Ca2Ir4NiP3 (space group P-4m2) by HSE06 hybrid DFT → DOS near EF (about ±0.4 eV) 0.412 states/eV per atom
NbWSe2Te2 (space group Cm), Bi_{Se} (site 1 of 4), 6.25% Bi doping by rev-vdW-DF2 → DOS near EF (about ±0.4 eV) 0.572 states/eV per atom
Co3Ni3In2 (space group Fmmm) by DFT-LDA → DOS near EF (about ±0.4 eV) 1.371 states/eV per atom, spin polarization near the Fermi level -61.31 %, largest local magnetic moment (spin contribution) 1.365 Bohr magnetons
VMoO5 (space group P4/n), Au substituting for Mo, 1 in 4 by vdW-DF-cx → DOS near EF (about ±0.4 eV) 0.094 states/eV per atom, spin polarization near the Fermi level -5.55 %, total spin moment ms of the cell 0.984 Bohr magnetons, largest local magnetic moment (spin contribution) 0.475 Bohr magnetons
Ta3W2Mo (space group Pm), neutral V_{Ta} (next to 4 Mo, 4 Ta and 6 W), supercell size: 36 atoms by HSEsol → DOS near EF (about ±0.4 eV) 0.636 states/eV per atom
Cs2ZnCl4F (space group P4/mmm) by TM → DOS near EF (about ±0.4 eV) 1.580 states/eV per atom
Pd2In3 (space group P-3m1) by r2SCAN-L → DOS near EF (about ±0.4 eV) 0.288 states/eV per atom
Mo2C (space group I4/mcm) by MN15-L → DOS near EF (about ±0.4 eV) 0.578 states/eV per atom
Ca2ScAg3 (space group P4/mmm), Pd substituting for Ag (13-fold site), 8.33% Pd by HLE17 → DOS near EF (about ±0.4 eV) 0.860 states/eV per atom
Fe13Ge3 (space group Pm-3m), Zn_{Ge}, substituted fraction x = 1/6 by DFT (PBEsol) → DOS near EF (about ±0.4 eV) 0.968 states/eV per atom, spin polarization near the Fermi level -7.81 %, total spin moment ms of the cell 51.39 Bohr magnetons, largest local magnetic moment (spin contribution) 2.448 Bohr magnetons
VNbO4 (space group Pmma), neutral V interstitial, 24-atom cell by HSE06 hybrid DFT → DOS near EF (about ±0.4 eV) 0.111 states/eV per atom, spin polarization near the Fermi level 17.94 %, total spin moment ms of the cell 11.8 Bohr magnetons, largest local magnetic moment (spin contribution) 2.256 Bohr magnetons
Nb3CN2 (space group P21) by r2SCAN+SOC → DOS near EF (about ±0.4 eV) 0.336 states/eV per atom
ordered BaMg1.5Zn0.5 (space group R-3m), neutral O_{i}, supercell size: 24 atoms by r2SCAN meta-GGA → DOS near EF (about ±0.4 eV) 0.772 states/eV per atom
Y6RuIn2 (space group P31m) by HSE06 hybrid DFT (remark: doubtful: the cell's symmetry or starting geometry may have kept it from a lower structure) → DOS near EF (about ±0.4 eV) 0.890 states/eV per atom
ZrMo2VS8 (space group Imm2), In_{Mo}, substituted fraction x = 1/4 by rVV10 → DOS near EF (about ±0.4 eV) 0.551 states/eV per atom, spin polarization near the Fermi level 22.94 %, total spin moment ms of the cell 2.274 Bohr magnetons, largest local magnetic moment (spin contribution) 0.942 Bohr magnetons
Sr2MgCu3As4 (space group P-4m2), Al_{As} (site 2 of 3), substituted fraction x = 1/16 by vdW-DF-cx → DOS near EF (about ±0.4 eV) 0.189 states/eV per atom
2H-NbSe2, Al_{Nb}, substituted fraction x = 1/8 by N12 (remark: doubtful: the cells may differ in a second way, such as a distortion that only some of them made, so their differences needn't come from the stated change) → DOS near EF (about ±0.4 eV) 0.687 states/eV per atom
NbRu2NiAl2 (space group Amm2), Ga substituting for Al (next to 4 Al, 2 Nb, 4 Ni and 4 Ru), 12.5% Ga by r2SCAN meta-GGA → DOS near EF (about ±0.4 eV) 0.531 states/eV per atom
MgIr2Sn2 (space group Pmmn), neutral V_{Ir} (8-fold site), supercell size: 30 atoms by HISS → DOS near EF (about ±0.4 eV) 0.273 states/eV per atom
V3S4 (space group P63/m), Br_{S} (4-fold site), 6.25% Br doping by AM05 → DOS near EF (about ±0.4 eV) 0.551 states/eV per atom
Sc4PtAu3 (space group Pmmm), neutral Sc vacancy (next to 8 Au), 32-atom cell by BEEF-vdW → DOS near EF (about ±0.4 eV) 0.772 states/eV per atom
Nb4TaIr11 (space group Ama2), far pair by DFT-LDA → DOS near EF (about ±0.4 eV) 0.525 states/eV per atom
Ir2Cu3Al5 (space group C2/m), neutral Al_{Ir}, supercell size: 30 atoms by r2SCAN+D3(BJ) → DOS near EF (about ±0.4 eV) 0.254 states/eV per atom
LaAgZn2 (space group Fm-3m) by r2SCAN+rVV10+SOC → DOS near EF (about ±0.4 eV) 0.422 states/eV per atom